Computed values

Formula  Space group  Method  Formation energy [eV per atom]
Sn4S6TeSe  P3m1  MACE-MPA-0+D3(BJ) (machine-learned potential)  -0.5